Computed values

With GGA-PBE, we obtain for a (110) surface slab of Ag2CdLi (about 9 Å thick) a work function of 3.7 eV.